Computed values

crystal, space group, case, functional, remark, result
Ga2ZnHf, P4/mmm, on the lattice of TiZnGa2, r²SCAN, -, calculated bandgap 0.00 eV
InGa2P3, Cmc21, "+2.4% biaxial strain in the (100) plane, other dimensions held", GGA-PBEsol, -, lowest zone-centre optic mode frequency (negative when imaginary) 54.38 cm^-1
GaZnAuSe3, Cm, -, PET-MAD-S 1.6 (machine-learned potential), without LO-TO splitting, highest-frequency Γ mode without LO–TO splitting 257 cm^-1
Ag5Pd, P2/m, -, GGA-PBEsol, -, calculated bandgap 0.00 eV